Within MACE-MPA-0 (machine-learned potential), SbSrTi (I4/mmm, #139) is found to have a mean atomic volume of 27.6 Å^3/atom.